DFT results

With GGA-PBE, we obtain for TaVN2 (#174) (under an applied pressure of 1.5 GPa) a density of states within about 0.4 eV of the Fermi energy of 0.243 states/eV per atom.
With rSCAN, we obtain for Ta3WO8 (Cmmm) a density of states within about 0.4 eV of the Fermi energy of 0.398 states/eV per atom.
With DFT-LDA, we obtain for Sn7Ge3Si6 (Pm) (+3% biaxial strain in the (010) plane) a density of states within about 0.4 eV of the Fermi energy of 0.188 states/eV per atom.
Calculations on W2GeSi3 (#10) (+3.38% [001]/[010] shear strain) with SCAN yield a density of states within about 0.4 eV of the Fermi energy of 0.127 states/eV per atom.
With GGA-PBEsol, we obtain for La2Pd2ZnSn (#7) (biaxially strained by +2.4% in the (100) plane, cell otherwise fixed) a density of states within about 0.4 eV of the Fermi energy of 0.702 states/eV per atom, an E_strain of 12.27 meV/atom and a mean in-plane stress σ_∥ (positive = tensile) of 3.351 GPa.
Calculations on MgHgTe10 (#12) with GGA-PBEsol yield a density of states within about 0.4 eV of the Fermi energy of 0.332 states/eV per atom.
With r2SCAN meta-GGA, we obtain for Hf2Nb5N7 (#12) a density of states within about 0.4 eV of the Fermi energy of 0.366 states/eV per atom.
With DFT-LDA, we obtain for Ba3TaPb2O9 (#123) a density of states within about 0.4 eV of the Fermi energy of 0.067 states/eV per atom.
With DFT-LDA, we obtain for WMo2N3 (#12) a density of states within about 0.4 eV of the Fermi energy of 0.470 states/eV per atom.
Calculations on LiZnC12 (P6/mmm) with GGA-PBEsol (remark: doubtful: it relaxed to a cell whose proportions differ from the given one's by over 8%) yield a density of states within about 0.4 eV of the Fermi energy of 0.133 states/eV per atom.
Calculations on Cu2Al5 (#194) with PW91 yield a density of states within about 0.4 eV of the Fermi energy of 0.355 states/eV per atom.
With revPBE, we obtain for V3CrO8 (#65) (+0.5% equibiaxial strain in (001)) a density of states within about 0.4 eV of the Fermi energy of 0.408 states/eV per atom, a DOS spin polarization near E_F of 84.17 % and a largest local spin magnetic moment μ_spin of 2.424 μ_B.
With GGA-PBE, we obtain for TaMo3Se8 (#187) (biaxially strained by +1.6% in the (0001) plane, cell otherwise fixed) (remark: doubtful) a density of states within about 0.4 eV of the Fermi energy of 0.195 states/eV per atom.
Calculations on CaLaAuSi3 (#38) (same cell size and shape as BaLaAuSi3) with GGA-PBEsol (remark: doubtful) yield a density of states within about 0.4 eV of the Fermi energy of 0.421 states/eV per atom.
With GGA-PBE, we obtain for HfVO4 (P21) a density of states within about 0.4 eV of the Fermi energy of 0.404 states/eV per atom, a DOS spin polarization near E_F of 97.95 % and a largest local spin magnetic moment μ_spin of 0.785 μ_B.
Calculations on TiTaWVC2 (#6) (uniaxial strain ∥ [100]: +0.75%) with GGA-PBE yield a density of states within about 0.4 eV of the Fermi energy of 0.484 states/eV per atom, an E_strain of 0.711 meV/atom and a longitudinal stress in uniaxial tension (+) or compression (−) of 2.747 GPa.
With GGA-PBEsol, we obtain for Mn2PBr (#8) (uniaxial strain ∥ [100]: -1%) a density of states within about 0.4 eV of the Fermi energy of 0.419 states/eV per atom and a largest local spin magnetic moment μ_spin of 3.687 μ_B.
Calculations on Be5Fe2Al4 (#12) (-3.6% equibiaxial strain in (001)) with GGA-PBE yield a density of states within about 0.4 eV of the Fermi energy of 0.379 states/eV per atom and a mean in-plane stress σ_∥ (positive = tensile) of -12.71 GPa.
With GGA-PBEsol, we obtain for HfZr5N6 (#187) a density of states within about 0.4 eV of the Fermi energy of 0.261 states/eV per atom.
Calculations on WSn3STe7 (Pm) with r2SCAN meta-GGA yield a density of states within about 0.4 eV of the Fermi energy of 0.440 states/eV per atom.
With PBE+D3(BJ), we obtain for NbW3Se8 (Imm2) (at 2 GPa) (remark: doubtful) a density of states within about 0.4 eV of the Fermi energy of 0.263 states/eV per atom.
With GGA-PBEsol, we obtain for TaCo3 (#166) a density of states within about 0.4 eV of the Fermi energy of 1.083 states/eV per atom.
Calculations on TaWMo2Si8 (#47) (+1.5% equibiaxial strain in (100)) with GGA-PBEsol yield a density of states within about 0.4 eV of the Fermi energy of 0.217 states/eV per atom, an E_strain of 7.828 meV/atom and a mean in-plane stress σ_∥ (positive = tensile) of 6.210 GPa.
With GGA-PBE, we obtain for Zr2Ti4NbN7 (#166) (+0.5% equibiaxial strain in (0001)) a density of states within about 0.4 eV of the Fermi energy of 0.412 states/eV per atom, an E_strain of 0.700 meV/atom and a mean in-plane stress σ_∥ (positive = tensile) of 2.272 GPa.